DFT results

[ωB97M-V//r2SCAN+rVV10] Et2O adsorbed on α-cristobalite SiO2(101) with 4.9 single silanols per nm², 0.61 intact molecules per nm² (remark: the same calculation in r2SCAN+rVV10 missed its lab check): adsorption energy (negative if bound) = -0.79 eV